HSE06 predicts that the F_{N}–Mg_{Ga} center in wurtzite gallium nitride (charge 0, spin 1/2, about C1 symmetry, nucleus: Ga with 4 N at 1.94 to 1.95 Å, 3.15 Å from the atom with the most spin) (remark: this charge is never the stable one; the isotropic part lacks core polarization) has a ⁶⁹Ga isotropic hyperfine coupling of 69.9 MHz and an axial hyperfine coupling constant b of ⁶⁹Ga (with A∥ = a + 2b) of 3.17 MHz.